DFT results

compound & case & theory & remark & ⁶⁷Zn quadrupolar coupling constant C_Q [MHz] \\
\hline
a-InGaZnO$_{4}$ & Zn atom (bonded to 5 O; 2.47 Å from the defect) at interstitial H (charge -1; as a hydroxyl; nearest metals Zn at 2.4 Å, Zn at 2.4 Å, Zn at 2.5 Å, In at 2.7 Å and Ga at 2.8 Å) & LAK on r²SCAN geometries & such values missed their lab check; a learned potential made the glass; metals trap two of the electrons, and in HSE06 such forms are almost never as stable as charge +1; includes a lasting rearrangement of the glass & 22.8 \\